Computed values

| Formula | Symmetry | measured | Functional | Remark | Formation energy from the elements [eV per atom] |
|---|---|---|---|---|---|
| AlNi2Ta2 | P4/mbm, no. 127 | - | MACE-MPA-0 (machine-learned potential) | - | -0.31 |
| SrCa4Bi2O2 | Pmm2 | - | SevenNet-0+D3(BJ) (machine-learned potential) | - | -1.86 |
| MnSn2 | I4/mcm, no. 140 | formation enthalpy = -27.4 kJ/mol (tetragonal, 298 K) | MACE-MPA-0 (machine-learned potential) | - | -0.02 |
| Mg2Ni3Si Laves phase | - | - | MS-PBEl | - | -0.44 |
| HfNi4S4 | I-42m, no. 121 | - | BLYP | doubtful: it includes the strain energy of another functional's geometry | -0.51 |
| Co2InNi2U | Imm2, no. 44 | - | HSE06 | doubtful: it includes the strain energy of another functional's geometry | 0.11 |
| FeRh5 | P4/mmm, no. 123 | - | r2SCAN | doubtful: it includes the strain energy of another functional's geometry | -0.01 |
| Al6Mg2N | Fm-3m, no. 225 | - | HSE06 | - | 0.14 |
| Hg7Al | Fm-3m | - | HSE06 | - | 0.10 |
| ordered Mg0.25Zn0.75Se | C2/m, no. 12 | - | HSE06 | - | -0.75 |
| AsBiGa4PSb | Pm, no. 6 | - | r2SCAN | - | -0.21 |
| AlCu11 | C2/m | - | r2SCAN | - | -0.06 |